ordered In0.5Al1.5O3 (R-3)
functional: PBE+D3(BJ)
remark: doubtful: it includes the strain energy of another functional's geometry
E_f: -2.66 eV/atom